DFT results

Hg3Te5Zn2 (No. 8), Ga_Zn center, site fraction 1/6 by r²SCAN (remark: doubtful) → substitutional energy 0.94 eV